Calculations on a RhPt₂Sn₄(101̄1) slab (space group R3̄m) (thickness t = 10.9 Å) with HSE06 (remark: doubtful: it includes the strain energy of another functional's geometry) yield a surface formation energy of 0.91 J/m^2.